{"compound": "clean C54 TiSi2(001) surface", "system": "Ru atom (bonded to 4 O, and to Si of the surface) of intact adsorbed RuO4, surface coverage 0.64 nm⁻²", "method": "PBEsol ΔSCF on r2SCAN+rVV10 geometries", "remark": "not checked against measurements; the thin slab distorts; the surface is metastable, as it has a lower form; partly dissociated, with a bond stretched by over 18%; at best metastable, as a reacted form is lower; a bond of the surface opens; less sure for a transition metal in a compound", "core-level Ru 3d5/2 binding-energy shift (relative to Ru bonded to 4 O in gaseous RuO4, after adding the adsorbate-free surface's work function) [eV]": -11.21}
{"compound": "the gas-phase dissociative electron attachment e⁻ + BH2Et → BHEt⁻ + H", "method": "PBE0-D3(BJ)//ωB97X-D3(BJ)", "remark": "not checked against measurements; a ground state's spin is unsure", "thermochemical threshold energy at 0 K [eV]": 4.23}
{"compound": "GaN (P63mc) with S on 2.08% of the N sites (9.2×10²⁰ cm⁻³)", "system": "periodic array of neutral dopants, at the undoped r2SCAN lattice", "method": "r2SCAN meta-GGA", "remark": "not checked against measurements", "mean linear lattice strain if the cell were freed [%]": 0.537, "lattice strain along c if the cell were freed [%]": 0.637, "lattice strain perpendicular to c if the cell were freed [%]": 0.487, "linear lattice strain per dopant density [Å³]": 5.87, "calculated change in the band gap from the dopants' lattice strain alone [eV]": -0.113}
{"compound": "uncovered (110) face of molybdenum", "system": "surface Mo atom (bonded to 10 Mo, and to 2 C of the adsorbate; level with the adsorbate-free surface's top heavy atom) beside the adsorbed product of the step W(CO)6 → W(CO)5* + CO*, surface coverage 0.89 nm⁻²", "method": "PBEsol ΔSCF on r2SCAN+rVV10 geometries", "remark": "its lab check passed, but had no case like this; the product may have lower forms", "core-level Mo 3d5/2 binding energy (from the Fermi level, calibrated to one measured line) [eV]": 227.57, "core-level Mo 3d5/2 binding-energy shift (relative to the substrate's own line) [eV]": -0.32}
{"compound": "solid Cr(C5H4Me)2", "system": "molecular crystal, space group P21/c, 4 formula units per primitive cell", "method": "r2SCAN-D4//rev-vdW-DF2", "remark": "the same calculation in rev-vdW-DF2 missed its lab check on differences between like compounds", "static sublimation energy (no vibrations) [kJ/mol]": 85.3, "sublimation enthalpy at 298 K (estimated as the static energy minus 2RT) [kJ/mol]": 80.4, "D4 dispersion part of the static sublimation energy [kJ/mol]": 53.4}
{"compound": "H3PO4 + SiH2(SiH3)2 → P(O)(OH)2(OSiH2SiH3) + SiH4 (in water)", "system": "1 molar in pure water, molecules treated as undissociated, explicit solvent omitted", "method": "r2SCAN-D4/SMD//B3LYP-D4", "remark": "checked against only a few measurements", "Gibbs energy of reaction at 25 °C [kJ/mol]": -59.4}
{"compound": "polar orthorhombic ZrO2 (space group 29) with cation-site Y at 6.25% and compensating O vacancies on 1.56% of the O sublattice", "system": "(111)-oriented film at +2% epitaxial strain, biaxial, one Zr30Y2O63 special quasirandom structure, uniform switching through the t-phase", "method": "r2SCAN meta-GGA", "remark": "the same calculation in r2SCAN+rVV10 missed its lab check; the tetragonal structure is distorted; real films switch at far lower fields", "intrinsic coercive field from the path's steepest slope (forward) [MV/cm]": 7.4, "intrinsic coercive field from the path's steepest slope (backward) [MV/cm]": 3.5}
{"compound": "extra Mo atom in OSG (SiCOH) with a methyl group on every Si", "system": "averaged over the lowest-energy site in each cell", "method": "HSE06 on r2SCAN geometries", "remark": "not checked against measurements; the glass is a bond-switching model", "transition level above valence band (+2/+1) [eV]": 2.44, "transition level above valence band (+1/0) [eV]": 3.66}
{"compound": "gas-phase dissociative ionization e⁻ + InMe2Br → InMe2⁺ + Br + 2 e⁻", "method": "ωB97M-V//ωB97X-D3(BJ)", "remark": "not checked against measurements", "thermochemical threshold energy at 0 K [eV]": 9.58}
{"compound": "Si(100)-(2×1) with mixed OH/H termination, one OH and one H on every dimer, all OH on a common side of the row", "system": "etch step (*Si)2(*SiH)Si(OH) + HF(g) → (*Si)(*SiH)SiF(OH) + *SiH (HF breaking the Si-Si back bond), A = 1.18 nm² per surface cell", "method": "HSE06-D3(BJ)//r2SCAN+rVV10", "remark": "r2SCAN+rVV10 missed its lab check on barriers", "activation barrier (from the adsorbed state) [eV]": 2.02, "transition-state energy (relative to the separated reactants) [eV]": 1.34, "reverse barrier [eV]": 2.01}
{"compound": "ReZrSi", "space_group": "P-62m", "system": "structure optimized with r2SCAN", "method": "r2SCAN with spin–orbit coupling + Boltzmann transport with a constant mean free path", "remark": "the same calculation in r2SCAN missed its lab check; so anisotropic that a polycrystal's value can lie far from the mean", "ordinary weak-field Hall coefficient at 295 K (negative if electron-like) (field along a) [×10⁻¹⁰ m³/C]": 14.4, "ordinary weak-field Hall coefficient at 295 K (negative if electron-like) (field along c) [×10⁻¹⁰ m³/C]": 15.9, "ordinary weak-field Hall coefficient at 295 K (negative if electron-like) (averaged over directions) [×10⁻¹⁰ m³/C]": 14.9}
{"compound": "aqueous equilibrium [RuF5(H2O)]²⁻ ⇌ [RuF5(OH)]³⁻ + H⁺", "method": "ωB97M-V/SMD//B3LYP-D4 with no outer waters and a literature proton hydration energy", "remark": "this method missed its lab check; the method's mean absolute error on like measurements is 4.1 log units", "pKa at 25 °C": 13.2, "standard Gibbs energy of reaction at 25 °C [kJ/mol]": 75.2}
{"compound": "an O vacancy near the interface of amorphous Al2O3 on amorphous SiO2", "system": "0.6 Å into the amorphous Al2O3 from interface 1, at a site bonded to 1 Al + 1 Si, Fermi level at the VBM of amorphous Al2O3, against O2 molecules", "method": "r2SCAN meta-GGA", "remark": "one site in one model; not checked against measurements", "formation energy (charge +1) [eV]": 4.28, "formation energy (charge 0) [eV]": 5.55}
{"compound": "gas-phase reaction HfCl4 + Si(OH)(OSiH3)3 → Hf(OSi(OSiH3)3)Cl3 + HCl", "system": "second reactant: a molecular model of a lone silanol; surface modeled: silica", "method": "ωB97M-V//ωB97X-D3(BJ)", "remark": "not checked against measurements", "reaction enthalpy at 298 K [kJ/mol]": -15.8, "Gibbs energy of reaction at 100 °C and 1 bar [kJ/mol]": 2.7, "Gibbs energy of reaction at 200 °C and 1 bar [kJ/mol]": 7.9, "Gibbs energy of reaction at 300 °C and 1 bar [kJ/mol]": 13.2, "Gibbs energy of reaction at 400 °C and 1 bar [kJ/mol]": 18.4}
{"compound": "ZnGaInO4", "space_group": "P2/m", "system": "tungsten on the indium site (W_In), ordered-cation cell, In site, coordination number 6 (O), d_avg = 2.19 Å, M = 0 μB (q = +3), M = 1 μB (q = +2)", "method": "HSE06 hybrid DFT", "remark": "such energies were too low in their lab check", "vertical photoionization energy (electron release from charge +2) [eV]": 2.04, "vertical emission energy if radiative (hole capture at charge +2) [eV]": 0.98}
{"compound": "AsGaIn≡As• near Al2O3 on As-terminated In0.5Ga0.5As(001)", "system": "1.3 Å into the In0.5Ga0.5As from interface 1, the upper As-terminated (001) face of In0.5Ga0.5As against Al2O3, total charge 0, reaction: As• + HF → As-F + H", "method": "RPBE", "remark": "one path at one site in one model; the released atom ends up bonded, not free; an end point may not be fully relaxed; may include a change elsewhere in the stack; more than one step, with one saddle converged; the path dips below its start; not checked against measurements", "forward barrier [eV]": 1.05}